Calculated properties

Q: What does DFT-PBE give for the (11-20) face of Al<sub>3</sub>BAs<sub>4</sub> (R3m) (film 3.8 angstroms in thickness)?
A: The ionization potential (IP) is 5.22 eV.

Task: estimate the r2SCAN+D4 result for a two-dimensional structure of BiSbTe<sub>3</sub> (C2/m) (2 ML).
Answer: ionization potential (IP) 4.91 eV

Q: What does DFT-PBEsol give for a sheet of CdGeCl6?
A: The ionization potential (IP) is 7.66 eV.

Q: What does DFT (LDA) give for a two-dimensional structure of InSbSeTe<sub>2</sub> (R3m) (2 ML)?
A: The ionization potential (IP) is 5.26 eV.

Task: estimate the DFT-PBE result for the (11-20) face of AlInAsSb (R3m) (film 6.5 angstroms in thickness).
Answer: ionization potential (IP) 4.91 eV

Q: What does DFT-PBEsol give for the (010) face of Al<sub>4</sub>GaAs<sub>5</sub> (Cm) (film 8.0 angstroms in thickness)?
A: The ionization potential (IP) is 5.32 eV.

Task: estimate the DFT-HSE06 result for the (001) face of cubic SnTe (film 9.4 angstroms in thickness).
Answer: ionization potential (IP) 4.31 eV

Q: What does DFT-HSE06 give for a sheet of WMo2S6?
A: The ionization potential (IP) is 6.29 eV.

Task: estimate the HSE06@PBE result for the (100) face of SnSiO<sub>4</sub> (Pmn2<sub>1</sub>) (film 7.4 angstroms in thickness).
Answer: ionization potential (IP) 7.85 eV

Q: What does HSE06@PBE give for the (100) face of LaSH (P4/nmm) (film 8.1 angstroms in thickness)?
A: The ionization potential (IP) is 4.56 eV.

Task: estimate the HSEsol result for the (11-20) face of Hg<sub>2</sub>SSe (P3m1) (film 6.4 angstroms in thickness).
Answer: ionization potential (IP) 6.25 eV

Task: estimate the HSE06@PBE result for the (100) surface of Al3P2As (Imm2) (7.8 Å film).
Answer: ionization potential (IP) 6.10 eV

Q: What does revPBE+D3(BJ) give for the (010) face of Te<sub>2</sub>GeO<sub>6</sub> (P2<sub>1</sub>/c) (film 13.8 angstroms in thickness)?
A: The ionization potential (IP) is 6.59 eV.

Task: estimate the PBEsol+D3 result for the (10-10) surface of 2H-SiC (P63mc) (5.3 Å film, hydrogen-capped).
Answer: ionization potential (IP) 5.03 eV

Task: estimate the RPBE result for the (11-20) face of GaInNAs (P3m1) (film 7.2 angstroms in thickness).
Answer: ionization potential (IP) 4.53 eV

Task: estimate the HSE06@PBE result for a sheet of BiSbSe2I2 (Pmc21) (1 layer).
Answer: ionization potential (IP) 6.41 eV